First-principles data

We ran MACE-MPA-0 (machine-learned potential) on Pb2TiZrO6 in Pmm2 (remark: doubtful: it relaxed to a cell whose proportions differ from the given one's by over 8%) and found that its bulk modulus B_0 is 64 GPa. As measured, PbZr0.5Ti0.5O3 (alloy) has a bulk modulus of 76 GPa (ceramic, sample possibly porous).
We ran SevenNet-l3i5 (machine-learned potential) on trigonal NbTa2Li3O9 in P-3m1, No. 164 and found that its formation energy is -2.50 eV per atom.
We ran PBEsol on rhombohedral Al3Ga4As7 in R3m, No. 160 and found that its unit-cell parameter a is 4.012 Å, its lattice constant c is 68.72 Å, its calculated density is 4.599 g cm⁻³ and its nearest-neighbor distance averaged over all atoms is 2.454 Å.
When rhombohedral CuAuLi4Sb2 in R3m, No. 160 (+3% equibiaxial strain in (0001), other strain components zero) is calculated with optB88-vdW, the elastic strain energy is 12.24 meV/atom and the average in-plane stress (σ_xx + σ_yy)/2 (tensile > 0) is 3.479 GPa.
We ran rev-vdW-DF2 on trigonal ordered Si1.5Ge0.5C in P3m1, No. 156 (under 4 GPa pressure) and found that its average volume per atom is 13.3 Å^3/atom.
We ran PBEsol on HfTiVN3 in P3m1 (+1.6% biaxial strain in the (11-20) plane) (remark: doubtful) and found that its DOS within ~0.2 eV of E_F is 0.528 states/eV per atom.
We ran MS2 on manganite (HMnO2) and found that its magnetization M is 0.00 Bohr magnetons per atom.
We ran PBE on rhombohedral BeGeAs2 in R3m, No. 160 and found that its calculated density is 4.717 g cm⁻³, its nearest-neighbor distance averaged over all atoms is 2.324 Å, its unit-cell parameter a is 3.866 Å, its lattice constant c is 18.89 Å and its average distance from the Ge site to its 4 nearest neighbors is 2.478 Å.
We ran MACE-MPA-0 (machine-learned potential) on InAlN2 in Pmmn and found that its formation energy is -0.38 eV per atom.
When cubic InAg2Mg in Fm-3m, No. 225 (under uniaxial strain of -4.5% in the [111] direction) is calculated with PBE (remark: doubtful), the elastic strain energy is 18.04 meV/atom.
We ran MACE-MPA-0 (machine-learned potential) on WRu2Co in P4/mmm and found that its formation energy is -0.02 eV per atom.
We ran rev-vdW-DF2 on trigonal MoWSeTe2S in P3m1, No. 156 (+1.5% equibiaxial strain in (0001), other strain components zero) and found that its nearest-neighbor distance averaged over all atoms is 2.585 Å, its shortest Se–neighbor distance in the first coordination shell is 2.564 Å and its maximum distance from Se to its first-shell neighbors is 2.564 Å.
When tetragonal TaBiScKO6 in P4mm, No. 99 is calculated with PBE, the average electron effective mass is 0.56 m₀.
We ran rev-vdW-DF2 on monoclinic ordered Sn0.75Ge0.25O in Cm, No. 8 and found that its unit-cell parameter a is 5.024 Å, its lattice parameter b is 4.623 Å, its lattice constant c is 11.83 Å, its calculated density is 5.958 g cm⁻³, its nearest-neighbor distance averaged over all atoms is 2.082 Å and its cell angle beta (conventional cell) is 91.31 °.
We ran SevenNet-l3i5 (machine-learned potential) on MgZn4S5 in R3m and found that its Voigt–Reuss–Hill shear modulus is 26.67 GPa, its aggregate Young's modulus Y (VRH) is 70.58 GPa, its elastic constant C11 is 109.4 GPa, its elastic constant C12 is 47.98 GPa, its elastic constant C13 is 41.44 GPa and its elastic constant C33 is 119.0 GPa.
We ran PBEsol on monoclinic PdNi3Si4 in Pm, No. 6 and found that its shortest Si–neighbor distance in the first coordination shell is 2.235 Å and its maximum distance from Si to its first-shell neighbors is 2.754 Å.